Calculated properties

When Fe₃Ni (P4/mmm) is calculated with DFT (r2SCAN), the electron occupation of the 3d subshell per iron atom is 6.7, the occupied Fe 3d band centre relative to E_F is -2.91 eV, the electron occupation of the 3d subshell per nickel atom is 8.7 and the occupied Ni 3d band centre relative to E_F is -2.97 eV.
When Hf₅Mn₄Co (P4/mmm) is calculated with DFT (r2SCAN), the electron occupation of the 5d subshell per hafnium atom is 3.2, the occupied Hf 5d band centre relative to E_F is -2.11 eV, the electron occupation of the 3d subshell per manganese atom is 5.8, the occupied Mn 3d band centre relative to E_F is -1.88 eV, the electron occupation of the 3d subshell per cobalt atom is 7.8 and the occupied Co 3d band centre relative to E_F is -2.20 eV.
We ran DFT (r2SCAN) on Li₄CuPu₃S₈ (R-3m) and found that its electron occupation of the 3d subshell per copper atom is 9.7, its occupied Cu 3d band centre relative to E_F is -1.74 eV, its electron occupation of the 6d subshell per plutonium atom is 2.3, its electron occupation of the 5f subshell per plutonium atom is 5.1, its occupied Pu 5f band centre relative to E_F is -1.43 eV and its electron occupation of the 3p subshell per sulfur atom is 4.7.
We ran r2SCAN+rVV10 on Cs₂CaNb₆Cl₁₈ (R-3) and found that its electron occupation of the 5p subshell per cesium atom is 6.0, its centroid of the occupied Cs 5p PDOS (E_VBM = 0) is -8.33 eV, its electron occupation of the 4d subshell per niobium atom is 3.8, its centroid of the occupied Nb 4d PDOS (E_VBM = 0) is -3.10 eV, its electron occupation of the 3p subshell per chlorine atom is 5.4 and its centroid of the occupied Cl 3p PDOS (E_VBM = 0) is -4.27 eV.
We ran DFT (r2SCAN) on CrMnRuGe (F-43m) and found that its electron occupation of the 3d subshell per chromium atom is 5.1, its occupied Cr 3d band centre relative to E_F is -2.44 eV, its electron occupation of the 3d subshell per manganese atom is 5.6, its occupied Mn 3d band centre relative to E_F is -2.88 eV, its electron occupation of the 4d subshell per ruthenium atom is 7.6 and its occupied Ru 4d band centre relative to E_F is -2.71 eV.
When BaSrB₁₂ (Fm-3m) is calculated with DFT (r2SCAN), the electron occupation of the 5p subshell per barium atom is 5.9, the occupied Ba 5p band centre relative to E_F is -12.29 eV, the electron occupation of the 2p subshell per boron atom is 2.5 and the occupied B 2p band centre relative to E_F is -4.17 eV.
When La₂CuN (Cmcm) is calculated with DFT (r2SCAN), the electron occupation of the 2p subshell per nitrogen atom is 3.9 and the occupied N 2p band centre relative to E_F is -2.97 eV.
When K₆HBr₃Cl₂ (C2/m) is calculated with r2SCAN+rVV10, the electron occupation of the 3p subshell per chlorine atom is 5.8 and the centroid of the occupied Cl 3p PDOS (E_VBM = 0) is -2.38 eV.
We ran DFT (r2SCAN) on TiPd₆In₅ (Cmmm) and found that its electron occupation of the 3d subshell per titanium atom is 2.7, its occupied Ti 3d band centre relative to E_F is -2.24 eV, its electron occupation of the 4d subshell per palladium atom is 9.3, its occupied Pd 4d band centre relative to E_F is -3.45 eV, its electron occupation of the 5s subshell per indium atom is 1.0 and its occupied In 5s band centre relative to E_F is -6.71 eV.
When Sr₂Pd₃Bi₄ (I4/mmm) is calculated with r2SCAN+rVV10, the electron occupation of the 4d subshell per palladium atom is 9.4, the occupied Pd 4d band centre relative to E_F is -3.07 eV, the electron occupation of the 6s subshell per bismuth atom is 1.8, the occupied Bi 6s band centre relative to E_F is -11.20 eV, the electron occupation of the 6p subshell per bismuth atom is 3.6 and the occupied Bi 6p band centre relative to E_F is -2.87 eV.
We ran DFT (r2SCAN) on La₄RhGe (P2₁/m) and found that its electron occupation of the 5d subshell per lanthanum atom is 2.1, its occupied La 5d band centre relative to E_F is -1.62 eV, its electron occupation of the 4f subshell per lanthanum atom is 0.2, its occupied La 4f band centre relative to E_F is -1.56 eV, its electron occupation of the 4d subshell per rhodium atom is 8.3 and its occupied Rh 4d band centre relative to E_F is -2.75 eV.
When C₁₆H₁₄F₆N₄O₆S₂Te₂ (P-1) is calculated with r2SCAN+rVV10, the electron occupation of the 2p subshell per nitrogen atom is 3.5, the centroid of the occupied N 2p PDOS (E_VBM = 0) is -4.42 eV, the electron occupation of the 5s subshell per tellurium atom is 1.8, the centroid of the occupied Te 5s PDOS (E_VBM = 0) is -9.61 eV, the electron occupation of the 5p subshell per tellurium atom is 2.9 and the centroid of the occupied Te 5p PDOS (E_VBM = 0) is -2.70 eV.
When La₂Au₂In (P4/mbm) is calculated with DFT (r2SCAN), the electron occupation of the 5s subshell per indium atom is 1.3, the occupied In 5s band centre relative to E_F is -5.23 eV, the electron occupation of the 5p subshell per indium atom is 2.2 and the occupied In 5p band centre relative to E_F is -1.76 eV.
We ran DFT (r2SCAN) on RhPt₄ (R-3m) and found that its electron occupation of the 4d subshell per rhodium atom is 8.1, its occupied Rh 4d band centre relative to E_F is -2.84 eV, its electron occupation of the 5d subshell per platinum atom is 8.9 and its occupied Pt 5d band centre relative to E_F is -3.49 eV.
When BaSrAuI (R3m) is calculated with r2SCAN+rVV10, the electron occupation of the 5p subshell per barium atom is 6.0, the centroid of the occupied Ba 5p PDOS (E_VBM = 0) is -14.34 eV, the electron occupation of the 5d subshell per gold atom is 9.8, the centroid of the occupied Au 5d PDOS (E_VBM = 0) is -4.80 eV, the electron occupation of the 5p subshell per iodine atom is 5.7 and the centroid of the occupied I 5p PDOS (E_VBM = 0) is -4.78 eV.
We ran DFT (r2SCAN) on CoRuAlGe (F-43m) and found that its electron occupation of the 3d subshell per cobalt atom is 8.0, its occupied Co 3d band centre relative to E_F is -2.16 eV, its electron occupation of the 4d subshell per ruthenium atom is 7.7, its occupied Ru 4d band centre relative to E_F is -3.10 eV, its electron occupation of the 3p subshell per aluminum atom is 2.1 and its occupied Al 3p band centre relative to E_F is -5.05 eV.